| formula | case | method | result |
|---|---|---|---|
| vapor-phase protonolysis Rh(C5H4Et)(CO)2 + N2H4 → Rh(NH2NH)(CO)2 + C5H5Et | EtCpH: 1-ethylcyclopentadiene | ωB97X-D3(BJ) | length of the reacting Rh–C bond in the first reactant 2.22 Å; Rh–C Mayer bond order in the first reactant (reacting bond) 1.67; first reactant's Hirshfeld charge on rhodium 0.21 e; H–N interatomic distance for the bond undergoing reaction in the second reactant 1.02 Å; Mayer bond order in reactant 2 of the H–N bond involved in the reaction 0.99 |
| bimolecular gas-phase exchange Rh(CH2CHCH2)(CO)2 + GeH4 → RhH(CO)2 + GeH3CH2CHCH2 | - | ωB97X-D3(BJ) | length of the reacting Rh–C bond in the first reactant 2.17 Å; Rh–C Mayer bond order in the first reactant (reacting bond) 1.51; first reactant's Hirshfeld charge on rhodium 0.16 e; Ge–H interatomic distance for the bond undergoing reaction in the second reactant 1.53 Å; Mayer bond order in reactant 2 of the Ge–H bond involved in the reaction 0.96; germanium partial charge in reactant 2 (Hirshfeld scheme) 0.24 e |
| reactant complex of the gas-phase ligand exchange Rh(EtCp)(cod) + AlCl3 → Rh(cod)Cl + Al(EtCp)Cl2 | singlet; cod: 1,5-cyclooctadiene | ωB97X-D3(BJ) | r_Rh–C (bond cleaved in the reaction) 2.20 Å; MBO(Rh–C) for the bond broken during the reaction 1.63; r_Al–Cl (bond cleaved in the reaction) 2.11 Å; MBO(Al–Cl) for the bond broken during the reaction 1.12; rhodium–chlorine distance for the bond that the reaction forms 5.13 Å; Rh-Cl MBO (bond formed on reaction) 0.00 |